Simulation summary

Q: What does r2SCAN-D4/SMD//B3LYP-D4 give for Ga–P bond cleavage in GaCl2(H2O)-PH2 (a cluster model of GaP) by HCl in aqueous solution (3 extra explicit H2O, [preassociated etchant] = 1 M, via initial coordination of the entering group to the metal) (remark: this method missed its lab check; the change with temperature is unreliable; the metal has fewer neighbors than in many solids, so may react far more easily than its film; the metal may hold too few waters; ωB97M-V's barriers on metals are below measured ones)?
A: The log10 of the Eyring rate per bond in s⁻¹ (80 °C, 1 mol/L of preassociated etchant) is 8.2.

Task: estimate the ωB97M-V/C-PCM//B3LYP-D4 result for the aqueous cleavage of the Si-Br bond of Si(SiH3)3-Br (a cluster model of silicon after a halogen's etch) by HO2⁻ (keeping its O-O bond) (explicit solvation by 3 further H2O, 1 mol dm⁻³ etchant, by an associative mechanism) (remark: this method missed its lab check; the change with temperature is unreliable; rough, as its top isn't a saddle).
Answer: log10 of the Eyring rate per bond in s⁻¹ (80 °C, 1 mol/L of etchant) 7.4

Task: estimate the PBE0-D3(BJ)/SMD//B3LYP-D4 result for the aqueous cleavage of the Si-Si bond of SiF-Si under the dimer of a nine-atom cage cut from Si(100) and capped with H (a cluster model of silicon) by water (3 further explicit waters, in pure water, direct path with no adduct) (remark: this method missed its lab check; the change with temperature is unreliable; a structure keeps a stray imaginary mode; the vibrations don't confirm a saddle; a lower path may exist).
Answer: log10 of the Eyring rate per bond in s⁻¹ (80 °C, in pure water) -3.1 and log10 of the Eyring rate per bond in s⁻¹ (160 °C, in pure water) -1.8

Q: What does LC-ωPBE-D3(BJ)/SMD//B3LYP-D4 give for the Si–H bond-breaking reaction of silicon with HF in aqueous media (cluster model: Si(SiH3)3–H) (3 additional explicit water molecules, 1 M etchant, direct pathway without adduct formation) (remark: this method missed its lab check; the change with temperature is unreliable)?
A: The log10 of the Eyring rate per bond in s⁻¹ (80 °C, 1 mol/L of etchant) is -4.8.